DFT results

According to DFT-r2SCAN, 2D NbOClI (NbOI₂ prototype), Cl top / I bottom (geometry optimization started from a polar phase) (remark: the same calculation in r2SCAN+rVV10 missed its lab check) has a metal-site polar displacement along the M–O chains of 0.129 angstrom.